Computed values

Formula	System	Functional	Remark	Longitudinal sound speed along c at open circuit [km/s]
La-doped wurtzite Al0.67Sc0.33N with La on 16.7% of cation sites	(0001) film, εxx = εyy = -1%, single SQS cell (Al24Sc16La8N48)	r2SCAN meta-GGA	not checked against measurements	7.46
wurtzite Al0.83Sc0.17N with Y on 8.33% of the cation sites	stress-free, one quasi-random Al36Sc8Y4N48 cell	r2SCAN+rVV10	-	9.08
Gd-doped wurtzite Al0.83Sc0.17N with Gd on 8.33% of cation sites	unstressed, disorder represented by a single Al36Sc8Gd4N48 quasirandom cell	DFT (PBEsol)	-	8.32
wurtzite ZnO with Ca on 8.33% of the cation sites	(0001) film at +2% biaxial strain, one quasi-random Zn44Ca4O48 cell	r2SCAN meta-GGA	not checked against measurements	5.91
wurtzite AlN with Mg on 2.08% of the cation sites and O on 2.08% of the anion sites	unstressed, disorder represented by a single Al47MgN47O quasirandom cell	HSE06 hybrid DFT	-	11.07
Ga-doped wurtzite Al0.75Sc0.25N with Ga on 8.33% of cation sites	unstressed, disorder represented by a single Al32Sc12Ga4N48 quasirandom cell	r2SCAN meta-GGA	-	9.09
Sc-doped wurtzite AlN with Sc on 8.33% of cation sites	(0001) film, εxx = εyy = +3%, single SQS cell (Al44Sc4N48)	DFT (PBEsol)	not checked against measurements	9.44
wurtzite GaN with Mg on 8.33% of the cation sites and O on 8.33% of the anion sites	stress-free, one quasi-random Ga44Mg4N44O4 cell	HSE06 hybrid DFT	not checked against measurements	8.02
Cd-doped wurtzite ZnO with Cd on 8.33% of cation sites	unstressed, disorder represented by a single Zn44Cd4O48 quasirandom cell	DFT (PBEsol)	not checked against measurements; the gap is narrow, which makes responses unsure	6.13
wurtzite AlN doped with 16.7% Y on the cation sites, with the dopants aligned in continuous columns along the c axis	unstrained Al40Y8N48 supercell	HSE06 hybrid DFT	-	9.66
Zn/Ta co-substituted wurtzite AlN with cation-site fractions of 8.33% Zn and 4.17% Ta	unstressed, disorder represented by a single Al42Zn4Ta2N48 quasirandom cell	r2SCAN meta-GGA	-	9.74
Ca/Si co-substituted wurtzite GaN with cation-site fractions of 4.17% Ca and 4.17% Si	unstressed, disorder represented by a single Ga44Ca2Si2N48 quasirandom cell	r2SCAN+rVV10	not checked against measurements	8.08
Zn-doped wurtzite BeO with Zn on 4.17% of cation sites	unstressed, disorder represented by a single Be46Zn2O48 quasirandom cell	DFT (PBEsol)	not checked against measurements	11.87
Zn/Hf co-substituted wurtzite AlN with cation-site fractions of 16.7% Zn and 16.7% Hf	(0001) film, εxx = εyy = +3%, single SQS cell (Al32Zn8Hf8N48)	r2SCAN+rVV10	not checked against measurements	7.20
wurtzite Al0.83Sc0.17N with charge-compensating vacancies on 2.08% of cation sites and 2.08% of N sites	unstressed, disorder represented by a single Al39Sc8N47 quasirandom cell	DFT-LDA	-	9.13
Ca/Ti co-substituted wurtzite GaN with cation-site fractions of 8.33% Ca and 8.33% Ti	unstressed, disorder represented by a single Ga40Ca4Ti4N48 quasirandom cell	DFT-LDA	not checked against measurements	7.49
wurtzite GaN with Mg on 8.33% of the cation sites and Hf on 8.33% of the cation sites	(0001) film at -2% biaxial strain, one quasi-random Ga40Mg4Hf4N48 cell	r2SCAN meta-GGA	not checked against measurements	7.55
wurtzite AlN:C,O (4.17% C and 4.17% O on an anion-site basis)	unstrained Al48C2N44O2 supercell	r2SCAN meta-GGA	-	10.99
Yb-doped wurtzite GaN with Yb on 33.3% of cation sites	unstressed, disorder represented by a single Ga32Yb16N48 quasirandom cell	DFT (PBEsol)	not checked against measurements	5.57
Zn/Hf co-substituted wurtzite AlN with cation-site fractions of 8.33% Zn and 8.33% Hf	(0001) film, εxx = εyy = +1%, single SQS cell (Al40Zn4Hf4N48)	r2SCAN+rVV10	not checked against measurements	8.82
wurtzite GaN with Mg on 8.33% of the cation sites and Zr on 8.33% of the cation sites	(0001) film at +2% biaxial strain, one quasi-random Ga40Mg4Zr4N48 cell	r2SCAN meta-GGA	not checked against measurements	7.36
wurtzite AlN with La on 8.33% of the cation sites	(0001) film at -1% biaxial strain, one quasi-random Al44La4N48 cell	r2SCAN+rVV10	not checked against measurements	9.93
Ca/V co-substituted wurtzite AlN with cation-site fractions of 4.17% Ca and 2.08% V	unstressed, disorder represented by a single Al45Ca2VN48 quasirandom cell	r2SCAN+rVV10	-	10.63
wurtzite AlN with Ca on 2.08% of the cation sites and O on 2.08% of the anion sites	unstressed, disorder represented by a single Al47CaN47O quasirandom cell	r2SCAN meta-GGA	-	10.98
Mg/Si co-substituted wurtzite AlN with cation-site fractions of 12.5% Mg and 12.5% Si	unstressed, disorder represented by a single Al36Mg6Si6N48 quasirandom cell	r2SCAN+rVV10	-	10.83
Y-doped wurtzite AlN with Y on 8.33% of cation sites	unstressed, disorder represented by a single Al44Y4N48 quasirandom cell	DFT-LDA	-	9.91
Zn/Ti co-substituted wurtzite AlN with cation-site fractions of 16.7% Zn and 16.7% Ti	(0001) film, εxx = εyy = +2%, single SQS cell (Al32Zn8Ti8N48)	r2SCAN meta-GGA	not checked against measurements	8.62
wurtzite AlN:C,O (2.08% C and 2.08% O on an anion-site basis)	unstrained Al48CN46O supercell	DFT-LDA	-	10.55
In-doped wurtzite GaN with In on 16.7% of cation sites	(0001) film, εxx = εyy = -2%, single SQS cell (Ga40In8N48)	r2SCAN meta-GGA	not checked against measurements	7.87
wurtzite Al0.75Sc0.25N with Ga on 16.7% of the cation sites	(0001) film at +3% biaxial strain, one quasi-random Al28Sc12Ga8N48 cell	r2SCAN meta-GGA	not checked against measurements	8.36
wurtzite GaN with Si on 6.25% of the cation sites and compensating vacancies on 2.08% of the cation sites	stress-free, one quasi-random Ga44Si3N48 cell	r2SCAN meta-GGA	not checked against measurements	8.20
Ca/Ti co-substituted wurtzite AlN with cation-site fractions of 8.33% Ca and 8.33% Ti	(0001) film, εxx = εyy = +2%, single SQS cell (Al40Ca4Ti4N48)	DFT (PBEsol)	not checked against measurements	9.13